Compound & Space group & Case & Functional & Density of states within about 0.2 eV of the Fermi level [states/eV per atom] & Mean Fermi velocity [10⁵ m/s] & Elastic constant C11 [GPa] & Elastic constant C12 [GPa] & Elastic constant C13 [GPa] & Elastic constant C33 [GPa] \\
\hline
CuAl$_{2}$ (copper dialuminide) & No. 139 & on the lattice of RuAl2 & r2SCAN meta-GGA & 0.394 & 10.30 & 82.45 & 147.4 & 141.9 & 128.8 \\